First-principles data

GGA-PBEsol run on Sc5YN6 (C2/m, No. 12) finished: theoretical density = 4.715 g cm⁻³, average nearest-neighbor distance ⟨d_NN⟩ = 2.234 Å, a-axis lattice constant = 16.66 Å, lattice parameter b = 3.208 Å, lattice constant c = 5.560 Å, β (conventional cell) = 109.5 deg
DFT-LDA run on L12 Pt3Ni (Pm-3m) finished: theoretical density = 19.43 g cm⁻³, average nearest-neighbor distance ⟨d_NN⟩ = 2.690 Å, a-axis lattice constant = 3.804 Å, ⟨d⟩ from the Ni site to its 12 NNs = 2.690 Å
GGA-PBE run on AuTlO2 (P6_3/mmc, No. 194) finished: theoretical density = 10.49 g cm⁻³, average nearest-neighbor distance ⟨d_NN⟩ = 2.106 Å, a-axis lattice constant = 3.546 Å, lattice constant c = 12.59 Å, ⟨d⟩ from the Tl site to its 6 NNs = 2.333 Å
rev-vdW-DF2 run on MoTaTe4 (P-6m2, No. 187) finished: theoretical density = 8.355 g cm⁻³, average nearest-neighbor distance ⟨d_NN⟩ = 2.768 Å, a-axis lattice constant = 3.606 Å, lattice constant c = 13.89 Å, ⟨d⟩ from the Ta site to its 6 NNs = 2.791 Å
GGA-PBE run on Li2IrMoO6 (R-3, No. 148) finished: theoretical density = 6.427 g cm⁻³, average nearest-neighbor distance ⟨d_NN⟩ = 1.947 Å, a-axis lattice constant = 5.149 Å, lattice constant c = 13.44 Å, ⟨d⟩ from the Mo site to its 6 NNs = 1.933 Å
GGA-PBE run on Mg2LaNbO6 (C2/m, No. 12) finished: theoretical density = 4.553 g cm⁻³, average nearest-neighbor distance ⟨d_NN⟩ = 2.025 Å, a-axis lattice constant = 10.98 Å, lattice parameter b = 5.411 Å, lattice constant c = 5.231 Å, β (conventional cell) = 117.9 deg
GGA-PBEsol run on AgHgI2 (P3m1, No. 156) finished: theoretical density = 6.165 g cm⁻³, average nearest-neighbor distance ⟨d_NN⟩ = 2.847 Å, a-axis lattice constant = 4.555 Å, lattice constant c = 8.430 Å, ⟨d⟩ from the Hg site to its 4 NNs = 3.092 Å
GGA-PBEsol run on L12 FePd3, biaxially strained by +1.6% in the (110) plane finished: theoretical density = 10.91 g cm⁻³, average nearest-neighbor distance ⟨d_NN⟩ = 2.672 Å, shortest Fe–neighbor distance in the first coordination shell = 2.672 Å, first-shell Fe bond distance (max.) = 2.748 Å, (110) out-of-plane strain = -1.215 %